{"formula": "the product complex of the gas-phase ligand exchange BBr2CH3 + Al(CH3)3 → BBr(CH3)2 + Al(CH3)2Br", "case": "singlet", "xc": "ωB97X-D3(BJ)", "r(Al–Br) for the bond made in the reaction [Å]": 2.44, "Mayer bond order of the Al–Br bond formed in the reaction": 0.64}